Calculated properties

According to r2SCAN meta-GGA, 3C-SiC (space group F-43m) with 1.56% of the C atoms replaced by Se (7.6×10²⁰ cm⁻³) (periodic neutral impurities, r2SCAN lattice of the undoped host, spin-orbit coupling neglected) (remark: the same calculation in HSE06 missed its lab check) has an optical effective mass for the same electron doping modeled by a rigid Fermi-level shift in the undoped host of 0.372 m_e and a bare plasma energy for the same number of electrons in the rigid bands of the undoped host of 2.37 eV.
According to TASK on r²SCAN geometries, GaP (F-43m) with Si on 1.56% of the Ga sites (3.9×10²⁰ cm⁻³) (periodic array of neutral dopants, at the undoped r2SCAN lattice, no spin-orbit coupling) (remark: the same calculation in HSE06 missed its lab check; the sampled k-points may miss some valleys) has an optical effective mass for the same electron doping modelled by a uniform neutralising background instead of dopants of 0.359 m_e and an unscreened plasma frequency of the undoped host with the same number of electrons in a jellium background of 1.22 eV.